Simulation summary

Q: What does rev-vdW-DF2 give for CNH₂ adsorbate on the silicon-terminated (111) face of TiSi₂ in the C54 structure (remark: this method missed its lab check)?
A: The reaction energy to form it from the gases CH₄, NH₃ and H₂ is 1.78 eV.

Task: estimate the r2SCAN on r2SCAN+rVV10 geometries result for polar orthorhombic Pca2₁ HfO₂ with a proton bound to O at the 180° domain wall on (010) (with the tetragonal pattern reversed and the polar layers in register, which is locally Pbca, charge +1, defect at (0.25, 0.75, 0.25) of the non-polar parent's cell, 3-fold O site, one defect per 53 Å² of wall) (remark: not checked against measurements; uncorrected for its images' field, which can attract the wall).
Answer: energy of attraction between the defect and the domain wall (negative if they repel) 0.014 eV and absolute value of the defect energy difference between the two domains 0.003 eV

Task: estimate the HSE06 result for substrate-free 1L 2H-MoS₂ containing an intralayer Pd interstitial (remark: the same atoms are lower as another defect; not checked against measurements).
Answer: binding energy of the free neutral atom to the sheet (positive if bound) -3.87 eV

Q: What does transition-state theory on r2SCAN+rVV10 (no better than guessing on published processes) give for the initial uptake of tetrakis(dimethylamido)titanium with no inhibitor on clean Ru(0001) vs. amorphous TiO₂ with 4.1 OH/nm² (precursor at 10 Pa) (remark: this method missed its lab check on sticking probabilities; first steps on ideal surfaces, not a film's selectivity; one patch of a glass that a learned potential made; this approach missed its lab check on selectivity; uptake on Ru(0001) may be too high; uptake on TiO2 may be too high)?
A: The log10 uptake rate on Ru(0001) minus log10 uptake rate on TiO₂ at 150 °C is 0.0, the log10 uptake rate on Ru(0001) minus log10 uptake rate on TiO₂ at 250 °C is 0.0 and the log10 uptake rate on Ru(0001) minus log10 uptake rate on TiO₂ at 350 °C is 0.0.

Task: estimate the PBEsol (partly with r2SCAN force constants) + T-matrix and Boltzmann transport result for Bi on Al's site in wurtzite AlN in P63mc (charge +2, no free-carrier scattering, 1e20 defects/cm³) (remark: the same calculation in r2SCAN missed its lab check on dopants that give free carriers; from a small supercell, whose images affect the defect strongly).
Answer: average phonon-defect scattering rate at 2 THz due to the mass difference only 14 ns⁻¹, average phonon-defect scattering rate at 3 THz due to the mass difference only 390 ns⁻¹, average phonon-defect scattering rate at 4 THz due to the mass difference only 320 ns⁻¹, average phonon-defect scattering rate at 6 THz due to the mass difference only 67 ns⁻¹, average phonon-defect scattering rate at 8 THz due to the mass difference only 65 ns⁻¹ and average phonon-defect scattering rate at 12 THz due to the mass difference only 74 ns⁻¹

Task: estimate the r2SCAN ΔSCF result for interstitial H next to interstitial H in wurtzite BeO in P63mc (charge 0, atom: Be with 1 H at 1.61 Å and 4 O at 1.62 to 1.72 Å, 1.6 Å from the defect) (remark: such values missed their lab check, which had only other elements).
Answer: Be 1s core-electron binding energy shift (ΔCEBE) relative to the pristine lattice 0.47 eV, Be 1s initial-state CLS vs. defect-free bulk 0.62 eV and screening contribution to the Be 1s binding-energy shift with respect to the pristine crystal -0.15 eV

Task: estimate the r2SCAN result for SiOCH-capped fcc Al(111) with a thin, melt-quenched cap (layer of 52 atoms per nm², mean of 2 samples, 111 Å² surface cell) (remark: a learned potential made the layer).
Answer: mean interatomic distance of bonded Al–C pairs linking added atoms and substrate 2.00 Å, mean interatomic distance of bonded Al–H pairs linking added atoms and substrate 1.74 Å, mean interatomic distance of bonded Al–O pairs linking added atoms and substrate 1.83 Å and mean interatomic distance of bonded Al–Si pairs linking added atoms and substrate 2.63 Å

Q: What does rev-vdW-DF2 give for AlH₃ on Al-terminated θ-CuAl₂(001)?
A: The adsorption-induced change in zero-point energy is 0.08 eV, the net Bader charge of the adsorbate is -1.06 e, the change in work function due to adsorption of one adsorbate per 1.46 nm² is 0.06 eV and the highest unscaled harmonic adsorbate frequency ω_max is 1276 cm^-1.

Task: estimate the r2SCAN+rVV10 result for an SnS-type monolayer of SnTe (at +4% strain along the armchair axis with the other axis held, uniform polarization reversal at fixed lattice) (remark: not checked against measurements).
Answer: polarization switching barrier 61.88 meV per 4-atom cell

Task: estimate the HSE06 (partly with r2SCAN force constants) + T-matrix and Boltzmann transport result for a Cu-on-Al substitution (Cu_Al) in alpha-Al₂O₃ in R3̄c, no. 167 (neutral, 2 unpaired electrons, 1e20 defects/cm³, averaged over directions) (remark: the same calculation in r2SCAN missed its lab check; leaves out scattering by the defect's spin or reorientation).
Answer: lattice thermal conductivity (T = 300 K, boundary mean free path Λb = 20 nm) 11.8 W/mK, lattice thermal conductivity (T = 300 K, boundary mean free path Λb = 100 nm) 19.2 W/mK and lattice thermal conductivity (T = 300 K, boundary mean free path Λb = 1000 nm) 28.1 W/mK

Task: estimate the r2SCAN+rVV10 result for the band of the Si-Cl stretch of Cl bonded to Si (one mode per cell) at the reacting site after the step AsCl3(g) → AsCl2* + Cl* (at the two atoms of one dimer (bare Si and bare Si)) on Si(001)-(2×1):Cl surface (termination intact outside the sites involved) (2.4 nm² cell) (remark: the product may have lower forms).
Answer: mean length of the bonds involved in the stretch 2.056 Å and k∥ (Cartesian, interatomic, along the bond) 14.9 eV/Å²

Task: estimate the transition-state theory on rev-vdW-DF2//r2SCAN+rVV10 result for the reaction Sb (adatom) + Ge (top layer) → Sb (top layer) + Ge (adatom) (an adatom's exchange into the top layer) on unpassivated, adsorbate-free Ge(001) surface, 2×1 (2.56 nm² cell) (remark: not checked against measurements).
Answer: decadic logarithm of the kinetic constant for passing over the barrier, k in s⁻¹, at 300 °C 7.4, decadic logarithm of the kinetic constant for passing over the barrier, k in s⁻¹, at 400 °C 8.2 and decadic logarithm of the kinetic constant for passing over the barrier, k in s⁻¹, at 500 °C 8.8